Computed values

compound	space group	experiment	theory	formation enthalpy [eV/atom]
indium silver selenide (InAgSe$_2$)	P$\bar{4}$2$_1$m	InAgSe2 (I-42d): formation enthalpy = -241.8 kJ/mol	PBEsol	-0.28